Calculated properties

CaCuScTe3 (Cmcm) / r2SCAN+rVV10 / effective mass of electrons 0.69 mₑ
Cl2F2K2Ni (C2/m) / r2SCAN+U / effective mass of electrons 5.70 mₑ